{"compound": "Mo substituting for Al at the Σ3 (112)[1-10] symmetric tilt grain boundary in CsCl-type RhAl", "system": "one solute atom per 0.87 nm²", "method": "r2SCAN", "remark": "not checked against measurements", "solute binding energy at the most stable site relative to a substitutional site in bulk RhAl, negative if bound [eV]": -0.64}